{"compound": "dissociation of adsorbed CHNH₂ into adsorbed CHNH and H on Rh(111)", "method": "rev-vdW-DF2", "remark": "this method missed its lab check", "ETS − EIS, with the adsorbed reactant as initial state [eV]": 1.01}